Calculations on La4Mg7Ge6 [C2/m] with r2SCAN meta-GGA yield an elastic constant C<sub>46</sub> of -4.9 GPa.
Calculations on V<sub>2</sub>MnFeIr<sub>2</sub>Al<sub>2</sub> [P-4m2] with r2SCAN meta-GGA yield a V 3d partial density of states at the Fermi level per eV per V atom of 0.43, a Mn 3d partial density of states at the Fermi level per eV per Mn atom of 0.18, a Fe 3d partial density of states at the Fermi level per eV per Fe atom of 0.35, an Ir 5d partial density of states at the Fermi level per eV per Ir atom of 0.14 and an Al 3p partial density of states at the Fermi level per eV per Al atom of 0.049.
Calculations on rhodium trifluoride [R-3c] with r2SCAN meta-GGA yield an incompressibility of 68 GPa.
Calculations on Sc<sub>13</sub>Ni<sub>6</sub>In [R-3m] with r2SCAN meta-GGA yield an unscreened plasma frequency of 1.52 eV, an rms electron group velocity at E<sub>F</sub> of 1.34 ×10⁵ m/s, a ρ<sub>0λ</sub> product of 31.3 ×10⁻¹⁶ Ω m², a minimum unscreened plasma frequency of 1.12 eV, a maximum Drude plasma frequency of 1.68 eV and a ρ<sub>0λ</sub> along the best axis of 25.9 ×10⁻¹⁶ Ω m².
With r2SCAN+U, we obtain for NiCoO<sub>3</sub> [P-1] an elastic constant C<sub>24</sub> of 4.7 GPa, an elastic constant C<sub>25</sub> of -0.9 GPa, an elastic constant C<sub>26</sub> of 1.7 GPa, an elastic constant C<sub>34</sub> of 0.3 GPa, an elastic constant C<sub>35</sub> of -2.6 GPa and an elastic constant C<sub>36</sub> of -1.2 GPa.
With GW (G0W0@r2SCAN), we obtain for CaMg<sub>3</sub>(CO<sub>3</sub>)<sub>4</sub> [R32] a calculated minimum direct energy gap of 9.05 eV, a VBM quasiparticle weight Z of 0.81 and a renormalisation factor Z at the conduction-band minimum of 0.84.
With r2SCAN meta-GGA, we obtain for Cs<sub>3</sub>Li<sub>2</sub>PbF<sub>9</sub> [P-3m1] an electron DOS effective mass of 1.5 m₀, a 300 K effective density of conduction-band states N<sub>C</sub> of 4.6e+19 per cm³, a splitting between the lowest and second-lowest conduction bands of 4.59 eV, a hole mass of 5.5 m₀, a density of states effective mass of holes of 11 m₀ and a valence band effective density of states N<sub>v</sub> at room temperature of 8.9e+20 per cm³.
Calculations on vanadium antimonate [Pnna] with r2SCAN meta-GGA yield a calculated electronic band gap of 1.62 eV.
Calculations on Na<sub>2</sub>CaZnBi<sub>2</sub> [Pmc2<sub>1</sub>] with HSE06 hybrid DFT yield a calculated fundamental gap including spin–orbit effects of 0.00 eV.
Calculations on hexagonal elpasolite Cs<sub>2</sub>NaAlF<sub>6</sub> with r2SCAN meta-GGA yield a conduction-band effective mass parallel to the ab plane of 0.49 m₀ and a m<sub>e</sub>* along c of 0.47 m₀.
Calculations on CaSnCl<sub>4</sub> [C2/m] with r2SCAN+rVV10 shifted to the HSE06 gap yield an optical absorption edge at 1 μm⁻¹ (direct transitions only) of 3.98 eV, a calculated absorption threshold measured from the band-gap energy of 0.16 eV, an optical absorption edge at 10 μm⁻¹ (direct transitions only) of 4.56 eV, an α at 589 nm (direct transitions only) of 0.00 per μm and a photovoltaic efficiency limit of a 0.5 μm film from direct optical transitions of 0.0 %.
With r2SCAN meta-GGA, we obtain for MgPd<sub>4</sub>Pt<sub>4</sub> [I4/mmm] an unscreened plasma frequency of 5.54 eV, an rms electron group velocity at E<sub>F</sub> of 4.11 ×10⁵ m/s, a ρ<sub>0λ</sub> product of 7.89 ×10⁻¹⁶ Ω m², a minimum unscreened plasma frequency of 5.31 eV, a maximum Drude plasma frequency of 5.97 eV and a ρ<sub>0λ</sub> along the best axis of 7.02 ×10⁻¹⁶ Ω m².